Calculated properties

| formula | case | theory | remark | result |
|---|---|---|---|---|
| Mo(110)/a-Al2O3/Mo(110) stack with 6.2 extra O atoms per nm² | O atom (bonded to 3 Al at 1.77 to 1.87 Å; 4.7 Å into the amorphous Al2O3 from the electrode's outer plane) in a stack | LAK ΔSCF on r²SCAN geometries | atoms' shifts narrowly missed their lab check; one small model of the interface; the stack has a lower, rebuilt form; the oxide's binding energies are probably too high | EB(O 1s) relative to EF, calibrated to one measured peak 532.07 eV |
| fluorinated monoclinic HfO2(-111) surface with 18.3 F atoms per nm² | recoil ejection of F from the surface, F atom 0.78 Å below the topmost atom, with 2 F-Hf bonds to the surface, recoil along the outward surface normal, 1.31 nm² cell, 0 K | r²SCAN molecular dynamics | not checked against measurements | outward E_kin of F after escape (estimate for 8.674 eV recoil) 0.48 eV; outward E_kin of F after escape (estimate for 10.46 eV recoil) 2.37 eV |